DFT results

Within rSCAN, tetragonal TiFePtNi (space group #99) (at the lattice parameters of MnFePtNi) is found to have a net magnetic moment μ of 0.7 μ_B/atom.

Within DFT (r2SCAN), monoclinic CdBH$_{5}$ (space group #15) is found to have a cell volume per atom of 10 Å³ per atom.

rhombohedral BiOF (bismuth oxyfluoride) (space group #166) was studied in hybrid DFT (HSE06), where its bulk modulus B$_{0}$ equals 61 GPa.

Within hybrid DFT (HSE06), rhombohedral TiMoSnS$_{6}$ (space group #146) is found to have a calculated E$_{g}$ of 0.2 eV.